Simulation summary

r2SCAN gives Nb at the Ru(0001)/β-Si3N4(0001) coincidence interface (substituting on the most open Ru site, one solute atom per 1.58 nm², matched at 25:3 surface cells, rotated by 30°, Si3N4 strained by 2.6% and 2.6%) (remark: not checked against measurements; an idealized interface, with no sites tried inside the Si3N4) a ΔE_seg (bulk Ru substitutional reference, negative = exothermic segregation) of -0.81 eV.

r2SCAN predicts that In at the (11-22)[1-100] symmetric tilt grain boundary in hcp Ru (substituting for Ru 1.2 Å from the boundary plane, one solute atom per 0.95 nm²) (remark: this method missed its lab check) has a ΔE_seg (bulk Ru substitutional reference, negative = exothermic segregation) of -0.26 eV.

PBEsol predicts that Mg at the coincidence interface of Ru(0001) with Ti-terminated TiN(111) (one solute atom per 1.01 nm², matched at 16:13 surface cells, rotated by 13.9°, TiN strained by 0.3% and 0.3%) (remark: not checked against measurements; an idealized interface, with no sites tried inside the TiN) has a lowest segregation energy, referenced to a substitutional site in bulk Ru (negative values favour segregation) of -0.31 eV.

r2SCAN gives Ta-segregated Ru(0001)/TaN(0001) coincidence interface, with TaN in the WC prototype and N-terminated (substituting for Ru 1.0 Å from the interface plane, one solute atom per 1.01 nm², matched at 16:13 surface cells, rotated by 13.9°, TaN strained by 2.2% and 2.2%) (remark: not checked against measurements; an idealized interface, with no sites tried inside the TaN) a ΔE_seg (bulk Ru substitutional reference, negative = exothermic segregation) of -0.60 eV.

r2SCAN predicts that Ag impurity at the Ru(0001)/Ti(0001) CSL interface (substituting on the most open Ru site, one solute atom per 1.01 nm², matched at 16:13 surface cells, rotated by 13.9°, Ti strained by 2.2% and 2.2%) (remark: not checked against measurements; an idealized interface, with no sites tried inside the Ti; a lower structure may exist) has a ΔE_seg (bulk Ru substitutional reference, negative = exothermic segregation) of -0.68 eV.

r2SCAN predicts that Ti segregated to the coincidence interface between Ru(0001) and O-terminated alpha-quartz SiO2(0001) (substituting for Ru 0.7 Å from the interface plane, one solute atom per 0.82 nm², matched at 13:4 surface cells, rotated by 13.9°, SiO2 strained by -0.9% and -0.9%) (remark: not checked against measurements; an idealized interface, with no sites tried inside the SiO2) has a ΔE_seg (bulk Ru substitutional reference, negative = exothermic segregation) of -2.34 eV.